Compound & Space group & System & Functional & Mean nearest-neighbour (NN) spacing [Å] & Slab thickness d between the centres of the outermost atoms [Å] & Shortest interatomic distance [Å] \\
\hline
Al$_2$AsSb & No. 160 & (11$\bar{2}$0) face, film thickness 12.6 Å & DFT (PBEsol) & 2.505 & 11.47 & 2.433 \\
TaWN2 & Imm2 & (100) surface, 7.3 Å film & DFT (PBE) & 2.134 & 5.696 & 2.068 \\
MgO & - & (0 0 1) face, film thickness 10.5 Å & DFT (r2SCAN) & 2.091 & 8.442 & 2.081 \\
D023 TiAl$_3$ & No. 139 & (1 0 0) face, film thickness 7.8 Å & DFT (PBE) & 2.752 & 6.181 & 2.701 \\